DFT results

hydroxylated α-cristobalite SiO₂(101) (single silanols, 4.9 OH/nm²), band of the umbrella of CH3 bonded to N (one mode per cell) at the reacting site after the step O-HfCl3* + MeNH2 → O-HfCl2(NHMe)* + HCl (earlier: HfCl4 binds at O-H and loses Cl as HCl), 1.6 nm² supercell
functional: r2SCAN+rVV10
remark: not checked against measurements; the product may have lower forms
out-of-plane IR intensity per cell: 0.0 km/mol

InGaZnO₄ (amorphous, surface OH: 6.9 nm⁻²), band of the bend of OH bonded to Ga (the higher in wavenumber of 2 such; one mode per cell) at the reacting site before the step O-H* + AlMe3 → O-AlMe2* + CH4, 1.2 nm² supercell
functional: rev-vdW-DF2
remark: not checked against measurements; one small patch, and a learned potential made the glass
out-of-plane IR intensity per cell: 12 km/mol

Si(100)-(2×1), with one H on each dimer atom, band of the rock of CH3 bonded to O (4 modes per cell) at the reacting site after the step Si-H* + SiPh(OMe)3 → Si-SiPh(OMe)2* + MeOH, 1.2 nm² cell
functional: r2SCAN+rVV10
remark: not checked against measurements; the product may have lower forms
out-of-plane IR intensity per cell: 1.2 km/mol